Formula; Space group; System; Functional; Remark; Result
intermetallic Pd3CuZn2; No. 123; -; hybrid DFT (HSE06); -; lowest optical phonon at the zone centre (negative if imaginary) 96.78 cm⁻¹
intermetallic ZrTi2Os3; No. 164; -; PET-OMAD-S (machine-learned potential); -; bulk modulus 223 GPa
KGaTe2; I-42d; -; DFT-PBEsol; without LO-TO splitting; highest zone-center phonon 213 cm⁻¹
VRuCoSi3 (vanadium ruthenium cobalt silicide); No. 160; ε_biax = -2% in the (0001) plane; hybrid DFT (HSE06); -; "density of states within about 0.2 eV of the Fermi level 0.355 states/eV per atom; energy relative to the unstrained cell 12.02 meV/atom; mean in-plane stress, positive in tension -7.136 GPa"
Ca2InSbO6; No. 12; ε_biax = +1.6% in the (100) plane; DFT (r2SCAN); -; "energy relative to the unstrained cell 6.156 meV/atom; mean in-plane stress, positive in tension 4.781 GPa"
Rb2ZrBr5I; No. 107; -; DFT (r2SCAN); without LO-TO splitting; highest zone-center phonon 228 cm⁻¹
CdHg4Se2Te3; No. 160; -; hybrid DFT (HSE06); -; theoretical band gap 0.00 eV
LaZnAs (lanthanum zinc arsenide); No. 63; -; DFT (LDA); -; density of states within about 0.4 eV of the Fermi level 0.415 states/eV per atom